DFT results

Q: What does r2SCAN meta-GGA give for BaAl2Se4 (space group No. 97)?
A: The lowest optical phonon frequency at Γ (imaginary shown as negative) is 35.08 1/cm, the directionally averaged lattice thermal conductivity κL at 300 K is 2.477 W/m·K, the lattice contribution to the thermal conductivity normal to the c axis at 300 K is 1.293 W/m·K, the c-axis κ_lat at 300 K is 4.847 W/m·K and the κl,avg (300 K, no isotope scattering) is 2.518 W/m·K.

Q: What does HISS+SOC give for K2AuBr2Cl2 (space group Cmmm)?
A: The lowest optical phonon frequency at Γ (imaginary shown as negative) is 44.95 1/cm.